Calculations on C10H9N3 (P-1) (at 1.5 GPa) with DD-RSH-CAM yield a computed lowest direct band-gap energy E_dir of 4.956 eV. Calculations on As3Ba (P2_1/c, no. 14) (keeping the BaP3 lattice) with revPBE0 yield a computed lowest direct band-gap energy E_dir of 2.280 eV and a median optical transition energy of 4.866 eV. With r²SCAN+D3(BJ), we obtain for Al2NP (Pmma) (remark: doubtful: the cells may differ in a second way, such as a distortion that only some of them made, so their differences needn't come from the stated change) a computed lowest direct band-gap energy E_dir of 0.747 eV. Calculations on B2GaLuO6 (R-3, no. 148) with MS2 yield a computed lowest direct band-gap energy E_dir of 5.371 eV. Calculations on AgLuS2 (I4_1md, no. 109) (at 6 gigapascals) with HSE06 yield a computed lowest direct band-gap energy E_dir of 3.638 eV and a hole effective mass (harmonic mean over directions) of 0.427 m₀. With OFR2, we obtain for AgCl6Na2Rh (Fm-3m, no. 225) a computed lowest direct band-gap energy E_dir of 0.753 eV. With evGW@r²SCAN, we obtain for AlNbO4 (aluminum orthoniobate) (P2/c, no. 13) a computed lowest direct band-gap energy E_dir of 5.820 eV. Calculations on AlBN2 (Pmm2, no. 25) (at 2 gigapascals) with HSE06 yield a computed lowest direct band-gap energy E_dir of 4.302 eV. With DD-r²SCANH, we obtain for AlHfTaO6 (P42nm) (on the lattice of AlGeTaO6) a computed lowest direct band-gap energy E_dir of 5.254 eV. As measured, SnO2 (P42/mnm) has a band gap of 3.47 eV (298 K). Calculations on anatase-type tin(IV) oxide with LDA yield a computed lowest direct band-gap energy E_dir of 1.827 eV. Calculations on IrKSe2 (R-3m, no. 166) (keeping the KIrS2 lattice) with PBEsol yield a computed lowest direct band-gap energy E_dir of 1.114 eV. Calculations on Bi2IInS4 (C2/m, no. 12) ((001) biaxial strain, ε = +3%) with r²SCAN50 yield a computed lowest direct band-gap energy E_dir of 4.238 eV. With M08-SO, we obtain for C4F6 (R-3m, no. 166) (at 3 gigapascals) a computed lowest direct band-gap energy E_dir of 10.72 eV. Calculations on O12Sc6W (R-3, no. 148) with M11 yield a computed lowest direct band-gap energy E_dir of 10.32 eV. Calculations on CuK5Sb2 (R-3m, no. 166) with PBEsol yield a computed lowest direct band-gap energy E_dir of 1.028 eV. With GW (G0W0 from HSE06), we obtain for CoAsO4 (C2/m) a computed lowest direct band-gap energy E_dir of 4.727 eV. With r²SCAN+D3(BJ), we obtain for Ba2MgAs2 (Cmc21) a computed lowest direct band-gap energy E_dir of 1.318 eV. Calculations on Cs3O4Sb (Imm2, no. 44) with LAK yield a computed lowest direct band-gap energy E_dir of 3.365 eV. With vdW-DF3-opt1, we obtain for BiN9 (R-3, no. 148) a computed lowest direct band-gap energy E_dir of 2.877 eV. With HISS, we obtain for Pb3Zn2S2Te3 (Imm2) a computed lowest direct band-gap energy E_dir of 1.137 eV. With HSE06, we obtain for ZnGaAlSe3Te (P1) a computed lowest direct band-gap energy E_dir of 2.529 eV and a hole effective mass (harmonic mean over directions) of 0.328 m₀. With HSE06+D3, we obtain for In2Lu2S5Se (Cm, no. 8) a computed lowest direct band-gap energy E_dir of 1.632 eV. Calculations on CuInS3Sr (Cmcm, no. 63) with HSE06 yield a computed lowest direct band-gap energy E_dir of 1.610 eV. With HSE06, we obtain for PtS6SnTi (P-31c, no. 163) (keeping the HfSnPtS6 lattice) a computed lowest direct band-gap energy E_dir of 1.730 eV.